First-principles data

We ran GGA-PBEsol on the (11-20) face of hexagonal Ga$_{2}$AuBi$_{3}$ (P6/mmm) (10.9 Å slab) and found that its computed bandgap is 0.0 eV.
When a sheet of InGaSSe (R3m) (4 layers) is calculated with PBE0@PBE, the computed bandgap is 1.8 eV.
We ran r²SCAN on monoclinic Hg$_{4}$TiGeSe$_{8}$ (C2) and found that its conduction-band effective mass is 0.24 m0.
When the (11-20) face of hexagonal AlCu (P-6m2) (9.7 Å slab) is calculated with PET-OMat-S (machine-learned potential), the specific surface energy is 1.2 J m-2.
We ran GGA-PBEsol on S-site Cl (Cl$_{S}$) (next to 2 Ga and 1 In) in a sheet of In$_{3}$Ga$_{3}$S$_{2}$Se$_{4}$ (16.7% Cl doping) and found that its E$_{vac}$ − E$_{F}$ is 4.1 eV.
We ran r2SCAN+rVV10 on WRe3O12 (Pmm2) (remark: doubtful) and found that its DOS near E$_{F}$ (about ±0.4 eV) is 0.275 states/eV per atom.
We ran SevenNet-l3i5 (machine-learned potential) on the (11-20) surface of MnZnS2 (P3m1) (7.7 Å film) (remark: not the ground state) and found that its specific surface energy is 0.3 J m-2.
We ran r2SCAN+rVV10 on the (110) face of orthorhombic ordered HgSe$_{0.5}$Te$_{0.5}$ (Pmc2$_{1}$) (11.6 Å slab) and found that its ionization energy is 5.3 eV.